[hybrid DFT (HSE06)] rhombohedral Cd₃STe₃Zn (R3m, #160), (11-20) in-plane biaxial strain of +1.5% (remark: without LO-TO splitting): highest Γ-point phonon frequency = 262 cm⁻¹
[SevenNet-0 (machine-learned potential)] trigonal As₂LaMgNi₂ (P-3m1, #164) (remark: without LO-TO splitting): highest Γ-point phonon frequency = 245 cm⁻¹
[DFT-PBEsol] tetragonal AlAs₅Ga₂Sc₂ (I-4m2, #119) (remark: without LO-TO splitting): highest Γ-point phonon frequency = 351 cm⁻¹
[BEEF-vdW] cubic BMg₂Pt₆ (Fm-3m, #225) (remark: without LO-TO splitting): highest Γ-point phonon frequency = 588 cm⁻¹